DFT results

According to HSE06+D3(BJ), W4SnS10 (Cm) (remark: doubtful: the gap is so narrow that the bands may be inverted) has an electron effective mass of 0.30 electron masses.
At the vdW-DF level, a freestanding sheet of Cu2Sb2Se5 shows a density of states within about 0.4 eV of the Fermi level of 0.560 states/eV per atom.
At the PBEsol level, a (0001) slab of Fe3As (P6_3/mmc) (6.3-Å-thick slab) shows a work function of 4.7 eV.
According to HSE06+D3(BJ), Zr substituting for Bi (site 1 of 3) in Sc2Bi3SbTe9 (Cm) (16.7% Zr) has a calculated gap between filled and empty levels of 0.760 eV, a net spin moment of the cell of 1 μB and a largest spin moment on one atom of 0.608 μB.
According to PBEsol, Ba2MgP2 (Cmc21) has a transverse speed of sound in a polycrystal of 2.462 km/s and an elastic Debye temperature of 263.5 K.
At the r2SCAN+rVV10 level, a (010) slab of nickel arsenide sulfide (Pca2_1) (16.8-Å-thick slab) shows a density of states within about 0.2 eV of the Fermi level of 0.581 states/eV per atom.
At the PBEsol+DMFT level, a neutral missing cobalt atom (v_{Co}) in Co4InSe8 (F-43m) (26-atom simulation cell) shows a largest lasting moment of a d shell in the paramagnet of 0.130 μB and a largest instantaneous moment of a d shell of 1.385 μB.
At the LDA level, ruthenium at the aluminum position (Ru_{Al}) (site 2 of 2) in D022 titanium trialuminide (I4/mmm) (1 in every 27 substituted) shows a density of states within about 0.4 eV of the Fermi level of 0.522 states/eV per atom.
According to HSE06, B1 baria has a calculated widest gap near the Fermi level of 3.350 eV and a calculated gap between filled and empty levels of 3.350 eV. In the lab, it shows a band gap of 4.0 eV (rocksalt).
According to SCAN+rVV10, vanadium at the palladium position in Cu3Au-type PdCu3 (1 in every 8 substituted) (remark: doubtful: it includes the strain energy of another functional's geometry) has a substitution energy of 1.1 eV.
At the HSE06 level, Ni substituting for Pd (5-fold site) in Y2Pd3ZnSi4 (P-4m2) (1 in 12) shows a substitution energy of 0.0 eV.
According to r2SCAN, a (001) slab of Pb2SSe (I4_1/amd) (9.0-Å-thick slab) has a surface energy of 0.3 J/m².